Simulation summary

| formula | symmetry | method | result |
|---|---|---|---|
| La₂AuInTe₅ | Cmc2₁, No. 36 | r2SCAN+rVV10 | bulk-to-shear modulus ratio 2.29; longitudinal speed of sound 3.31 km s⁻¹; shear sound velocity 1.74 km s⁻¹; mean sound velocity vm 1.95 km s⁻¹; Debye characteristic temperature 183 K; κph,min 0.38 W/m·K |
| LaY2Ir9 | R-3m | r²SCAN | ⟨q_Bader⟩(La) 1.63 e; ⟨q_Bader⟩(Y) 1.79 e; ⟨q_Bader⟩(Ir) -0.58 e |
| V₂Fe₂Co | Cmcm, No. 63 | r2SCAN+SOC | spin magnetization μ₀M 0.85 T |
| SrAgScTe₃ | Pnma, No. 62 | r2SCAN+rVV10 | energy above the ground-state hull 0.0 meV atom⁻¹; E_coh 4.12 eV per atom; calculated density 5.94 g/cc; formation energy with SOC -1.309 eV per atom |